At the r2SCAN+rVV10 level, Cs2LiAmI6 in Fm-3m shows an EFG Vzz (Cs) of -0.32 ×10²¹ V/m², an electric field gradient asymmetry η at the cesium nucleus of 0.00, a Cs quadrupolar coupling constant CQ (absolute value) of 0.027 MHz, a Cs NQR frequency ν_NQR (highest line) of 0.006 MHz, an EFG Vzz (Li) of 0.00 ×10²¹ V/m² and an EFG Vzz (I) of 14.5 ×10²¹ V/m².
According to r2SCAN meta-GGA, ScMgZn4 in P6/mmm has a real part of the dielectric constant at a wavelength of 633 nm of -3.9 and an imaginary part of the dielectric constant at a wavelength of 633 nm of 18.
According to r2SCAN meta-GGA, Li15Au4 in I-43d has an ε2 at 3 eV excluding the intraband (Drude) term of 1.0 and an ε2 at 5 eV excluding the intraband (Drude) term of 3.2.
At the r2SCAN meta-GGA level, BaPtPuS3 in Cmcm shows an a-axis electron effective mass of 8.1 m₀ and an electron effective mass along the c axis of 19 m₀.
At the HSE06 hybrid DFT level, Ruddlesden-Popper Sr3Fe2O7 shows a computed single-spin-channel band gap of 2.10 eV.
At the r2SCAN meta-GGA level, Ca2Au4Ga3Bi in P-4m2 shows an Au–Ga nearest-neighbor distance of 2.46 Å, an Au–Bi nearest-neighbor distance of 2.86 Å and a Ca–Ga nearest-neighbor distance of 3.37 Å.
According to r2SCAN+rVV10, AgHgBr4 in No. 12 has a cell volume per atom of 28.5 Å³/atom.
At the r2SCAN meta-GGA level, Pr11Ni4In9 in Cmmm shows an average Pr Bader charge of 1.22 e, an average Ni Bader charge of -1.15 e and an average In Bader charge of -0.98 e.